gaseous B(vinyl)2⁻, triplet, anion of: divinylboron by ωB97X-D3(BJ) => Hirshfeld charge on the B atom 0.01 e, Hirshfeld charge on each vinyl ligand -0.51 e, Hirshfeld spin population on the B atom 0.62, Hirshfeld spin population on each vinyl ligand 0.69
gaseous BMe2(NEtMe)⁺, doublet, cation of: (ethylmethylamino)dimethylborane by ωB97X-D3(BJ) => Hirshfeld charge on the B atom 0.26 e, Hirshfeld charge on each methyl ligand 0.05 e, Hirshfeld charge on the ethylmethylamido ligand 0.64 e, Hirshfeld spin population on the B atom 0.03, Hirshfeld spin population on each methyl ligand 0.04, Hirshfeld spin population on the ethylmethylamido ligand 0.88
gaseous BH(NH3), name: amminehydridoboron by ωB97X-D3(BJ) (remark: a ground state's spin is unsure) => Hirshfeld charge on the B atom -0.27 e, Hirshfeld charge on the lone H on the central B -0.11 e, Hirshfeld charge on the ammine ligand 0.38 e
gaseous BH2(NMe3), name: dihydrido(trimethylamine)boron by ωB97X-D3(BJ) => Hirshfeld charge on the B atom -0.17 e, Hirshfeld charge on each lone H on the central B -0.11 e, Hirshfeld charge on the trimethylamine ligand 0.39 e, Hirshfeld spin population on the B atom 0.72, Hirshfeld spin population on each lone H on the central B 0.05, Hirshfeld spin population on the trimethylamine ligand 0.17
gaseous B(SH)2⁺, singlet, cation of: bis(sulfanyl)boron by ωB97X-D3(BJ) => Hirshfeld charge on the B atom 0.29 e, Hirshfeld charge on each sulfanyl ligand 0.36 e
gaseous BMe(OMe)2, name: dimethoxy(methyl)borane by ωB97X-D3(BJ) => Hirshfeld charge on the B atom 0.26 e, Hirshfeld charge on the methyl ligand -0.07 e, Hirshfeld charge on each methoxo ligand -0.10 e
gaseous BH(OiPr)⁻, singlet, anion of: hydrido(isopropoxo)boron by ωB97X-D3(BJ) => Hirshfeld charge on the B atom -0.46 e, Hirshfeld charge on the lone H on the central B -0.17 e, Hirshfeld charge on the isopropoxo ligand -0.37 e
gaseous BCl2(NEt2)⁻, doublet, anion of: dichloro(diethylamino)borane by ωB97X-D3(BJ) (remark: the ion is at best metastable) => Hirshfeld charge on the B atom -0.10 e, least positive Hirshfeld charge on one Cl atom -0.29 e, most positive Hirshfeld charge on one Cl atom -0.27 e, Hirshfeld charge on the diethylamido ligand -0.34 e, Hirshfeld spin population on the B atom 0.60, lowest Hirshfeld spin population on one Cl atom 0.10
gaseous BMe2(NSi2H6)⁻, doublet, anion of: (disilylamino)dimethylborane by ωB97X-D3(BJ) (remark: the ion is at best metastable) => Hirshfeld charge on the B atom 0.01 e, Hirshfeld charge on each methyl ligand -0.20 e, Hirshfeld charge on the disilylamido ligand -0.60 e, Hirshfeld spin population on the B atom 0.43, Hirshfeld spin population on each methyl ligand 0.09, Hirshfeld spin population on the disilylamido ligand 0.38
gaseous BH3(thf)⁻, doublet, in loosely held pieces, anion of: trihydrido(tetrahydrofuran)boron by ωB97X-D3(BJ) (remark: the ion is at best metastable) => Hirshfeld charge on the B atom -0.42 e, Hirshfeld spin population on the B atom 0.76
gaseous BFI⁺, singlet, cation of: fluoroiodoboron by ωB97X-D3(BJ) => Hirshfeld charge on the B atom 0.49 e, Hirshfeld charge on the F atom 0.03 e, Hirshfeld charge on the I atom 0.48 e
gaseous BH⁺, doublet, cation of: boron monohydride by ωB97X-D3(BJ) => Hirshfeld charge on the B atom 0.88 e, Hirshfeld charge on the H atom 0.12 e, Hirshfeld spin population on the B atom 0.87, Hirshfeld spin population on the H atom 0.13